Simulation summary

When Te substituting for S (site 1 of 2) in Sc2S3 [Fddd] (1 in 24) is calculated with DFT (r2SCAN), the substitution energy E_sub is 1.65 eV. When Ti substituting for Zr (site 2 of 3) in Zr5N2 [P-1] (1 in 20) is calculated with DFT (PBEsol), the substitution energy E_sub is 0.14 eV. We ran MACE-MPA-0 (machine-learned potential) on Li_Ag (5-fold site) in La2Ag3InAl4 intermetallic [P-4m2, No. 115] (sublattice concentration 1/12) and found that its substitution energy E_sub is 0.69 eV. When Hf substituting for Cd in stannite Cu2CdSiTe4 [I-42m] (1 in 4) is calculated with DFT (PBEsol), the substitution energy E_sub is 1.03 eV. We ran DFT (PBEsol) on Cd_Ag (9-fold site) in CaAg4Al6 intermetallic [P-6m2, No. 187] (sublattice concentration 1/12) and found that its substitution energy E_sub is 0.98 eV. When Lu_Ti in 1T-TiS2 [P-3m1, No. 164] (sublattice concentration 1/9) is calculated with r2SCAN+rVV10, the substitution energy E_sub is -0.14 eV. When Ga_In in Ag3In intermetallic [C2/m, No. 12] (sublattice concentration 1/8) is calculated with DFT-LDA (remark: doubtful: it includes the strain energy of another functional's geometry), the substitution energy E_sub is 0.19 eV. We ran DFT (r2SCAN) on Al_Sn in TiRuIrSn intermetallic [I-4m2, No. 119] (sublattice concentration 1/8) and found that its substitution energy E_sub is -1.48 eV. When C_O (next to 1 In and 2 Ta) in wolframite InTaO4 (sublattice concentration 1/16) is calculated with BLYP, the substitution energy E_sub is 7.63 eV. We ran hybrid DFT (HSE06) on P_O in RuO2 (ruthenium oxide) [Pa-3, No. 205] (sublattice concentration 1/32) and found that its substitution energy E_sub is 2.16 eV. When P_Se (site 3 of 3) in Cd4 Se3 Te1 [R3m, No. 160] (sublattice concentration 1/12) is calculated with DFT (r2SCAN), the substitution energy E_sub is 2.20 eV. We ran PET-OMat-S (machine-learned potential) on Al_Ga in La5Ru3Ga2 intermetallic [I213, No. 199] (sublattice concentration 1/8) and found that its substitution energy E_sub is 0.17 eV. When Se_Te in Be1 Cu2 Si1 Te4 [I-42m, No. 121] (sublattice concentration 1/16) is calculated with MACE-MPA-0 (machine-learned potential), the substitution energy E_sub is -0.34 eV. We ran DFT (r2SCAN) on S_Se (site 1 of 3) in Be2ZnSe3 (beryllium zinc selenide) [Cc, No. 9] (sublattice concentration 1/18) and found that its substitution energy E_sub is -0.42 eV. When Pb_Sn in Ca6Sn2O (calcium tin oxide) [Fm-3m, No. 225] (sublattice concentration 1/8) is calculated with DFT (r2SCAN), the substitution energy E_sub is 0.17 eV. When Zr substituting for Ta in Ta2O5 [Cmmm] (1 in 8) is calculated with DFT (PBEsol), the substitution energy E_sub is 0.73 eV. When Ge_Si in CrB-type YSi (sublattice concentration 1/16) is calculated with DFT (PBEsol), the substitution energy E_sub is -0.06 eV. When N_S (site 5 of 10) in Ta2NbMo2S10 (tantalum niobium molybdenum sulfide) [P1, No. 1] (sublattice concentration 1/20) is calculated with r2SCAN+D3(BJ), the substitution energy E_sub is 1.45 eV. When Cd_Ga in ZrAuGa2 intermetallic [P4/mmm, No. 123] (sublattice concentration 1/16) is calculated with PET-OMAD-S (machine-learned potential), the substitution energy E_sub is 0.71 eV. When Bi substituting for Mn in MnSe [P4/nmm] (1 in 16) is calculated with rVV10, the substitution energy E_sub is 2.37 eV. When Ag_Rh (9-fold site) in Rh2Al5 intermetallic [P63/mmc, No. 194] (sublattice concentration 1/8) is calculated with DFT (PBEsol), the substitution energy E_sub is 3.26 eV. When Gd_Y in YCu2O4 (yttrium copper oxide) [I41/a, No. 88] (sublattice concentration 1/4) is calculated with SevenNet-0 (machine-learned potential), the substitution energy E_sub is 0.16 eV. When Sb_Ag (site 2 of 2) in Ag2 Au1 Ge1 Se4 [I-4, No. 82] (sublattice concentration 1/8) is calculated with optB88-vdW (remark: doubtful: it includes the strain energy of another functional's geometry), the substitution energy E_sub is -0.45 eV. When As_Sn in Sc4Ru2GaSn intermetallic [R-3m, No. 166] (sublattice concentration 1/4) is calculated with mBEEF (remark: doubtful: it includes the strain energy of another functional's geometry), the substitution energy E_sub is -0.48 eV. When Ir substituting for Ca in CaSnO3 [R-3] (1 in 8) is calculated with optB88-vdW (remark: doubtful: it includes the strain energy of another functional's geometry), the substitution energy E_sub is 8.71 eV. We ran DFT (r2SCAN) on a substitutional vanadium impurity (12-fold site) in W [Pm-3n, No. 223] (sublattice concentration 1/32) (remark: doubtful: it includes the strain energy of another functional's geometry) and found that its substitution energy E_sub is -0.13 eV. We ran r2SCAN+D4 on Ga_Al in delafossite AgAlO2 [R-3m, No. 166] (sublattice concentration 1/7) and found that its substitution energy E_sub is 3.11 eV. We ran DFT (r2SCAN) on Pt_Au (site 2 of 3) in Au6Si (gold silicide) [P4/mmm, No. 123] (sublattice concentration 1/24) and found that its substitution energy E_sub is 0.29 eV. We ran MACE-MPA-0 (machine-learned potential) on Hg substituting for In (site 2 of 3) in Sr2RhPd3In4 [C222] (1 in 12) and found that its substitution energy E_sub is 0.39 eV. When Ta_Ca in CaMgSn6 intermetallic [P4/mmm, No. 123] (sublattice concentration 1/4) is calculated with PET-MAD-S 1.6 (machine-learned potential), the substitution energy E_sub is 3.39 eV. When Au_Ru in marcasite-type RuN2 (sublattice concentration 1/8) is calculated with r2SCAN+rVV10, the substitution energy E_sub is 2.48 eV. We ran DFT (r2SCAN) on Sb_S (next to 3 Bi) in ScBiS3 (scandium bismuth sulfide) [P21/m, No. 11] (sublattice concentration 1/24) and found that its substitution energy E_sub is 1.76 eV.